First-principles data

Compound & Symmetry & Theory & Shear modulus [GPa] & Young's modulus [GPa] & Poisson ratio & Density [g/cm³] & Hydrostatic bulk modulus [GPa] & Universal anisotropy index \\
\hline
Sn$_{2}$FeY & #2 & DFT (r2SCAN) & 21.4 & 57.7 & 0.35 & 6.78 & 58.8 & 3.0 \\